First-principles data

r2SCAN+rVV10 gives orthorhombic Sn3In8Sr3 [No. 71] a volume of 28 Å³/atom.